Mo(110) (bare) versus β-phase Si₃N₄(0001) terminated by OH at 6.0 per nm² and NH at 6.0 per nm², initial uptake of MoCl5 after the inhibitor ethanol (100 Pa; a full layer wherever it stays), gas-phase precursor at a pressure of 10 Pa by transition-state theory on rev-vdW-DF2//r2SCAN+rVV10 (no better than guessing on published processes) (remark: this method missed its lab check on sticking probabilities; first steps on ideal surfaces, not a film's selectivity; the slab has a lower form; this approach missed its lab check on selectivity; uptake on Mo(110) is rough; uptake on hydroxylated Si3N4 may be too high) => log₁₀(r(Mo(110))/r(hydroxylated Si₃N₄)), T = 250 °C 6.5, log₁₀(r(Mo(110))/r(hydroxylated Si₃N₄)), T = 400 °C 6.0, log₁₀(r(Mo(110))/r(hydroxylated Si₃N₄)), T = 550 °C 5.7